Simulation summary

WO3 (space group Pna21) by HSE06 => theoretical smallest direct gap 3.27 eV; vs experiment: WO3 (P21/c): smallest direct gap 3.5 eV (direct optical gap, photoelectrochemical)
BF₄Hg (space group C2/m, No. 12) by HSE06 => theoretical smallest direct gap 3.88 eV, density 4.68 g/cm^3
Co₂Cs₃Fe₂O₈ (space group P1, No. 1) by r2SCAN+U => density 4.40 g/cm^3
Ac₂ClInSe₄ (space group C2/m, No. 12) by r2SCAN+rVV10 => average volume per atom 27.4 Å3/atom
Hf₇N₂O₁₁ (space group P1, No. 1) by PBE => average volume per atom 11.7 Å3/atom
Zr9Ni11 (space group I4/m) by PBE => formation energy per atom -0.40 eV per atom
BC₅Sc (space group Pmc2₁, No. 26) by PBE => formation energy per atom -0.19 eV per atom
HfO₆TaY (space group P1̄, No. 2) by r²SCAN => formation energy per atom -3.56 eV per atom